We ran r2SCAN+rVV10 with HSE06 band edges on a substitutional Al impurity at the Mg site in tetragonal ZnCd2MgSe4 [#82] (at the chemical potential limit most favorable to the defect) and found that its ΔHf (EF = E_VBM + Eg/2) is -0.54 eV.
We ran r2SCAN meta-GGA on the (010) surface of Sc7AsS5 [Cmcm] (ending in half a plane of Sc over 2 Sc and 2 S) and found that its work function is 3.54 eV.
When the (100) facet of cubic Ga4AsP3 [#215] (outermost layer half a plane of Ga, subsurface 2 P, from the bulk band edges) is calculated with HSE06 hybrid DFT, the CBM depth below vacuum is 3.27 eV.
We ran HSE06 hybrid DFT on S on O's site next to Sr on Hf's site in monoclinic HfO2 [P21/c] (remark: S_O–Sr_Hf(+4) may not be converged) and found that its M_tot (q = +4) is 0 Bohr magnetons.
We ran r2SCAN+U on the (21-30) facet of hexagonal NiSrO3 [#186] (outermost layer O, subsurface O, Sr and O, from the bulk band edges) and found that its CBM depth below vacuum is 4.20 eV.
When a neutral vacant Cu site in monoclinic Nb13CuO33 [#12] (at the Cu-rich extreme) is calculated with r2SCAN meta-GGA, the ΔEf without atomic relaxation is 0.80 eV.
We ran RPA+ on HSE06's orbitals on a cation–anion Schottky pair in rock-salt NaH and found that its defect formation energy (components far apart, each fully charged) is 1.96 eV.
We ran r2SCAN+rVV10 with HSE06 band edges on a substitutional I impurity at the Se site in triclinic Bi4P6Se18 [#2] (2i position, fractional coordinates 0.39, 0.83, 0.93) (remark: further charges may be stable) and found that its (+/-) CTL above the VBM is 1.40 eV and its (+/-) CTL below the CBM is 0.65 eV.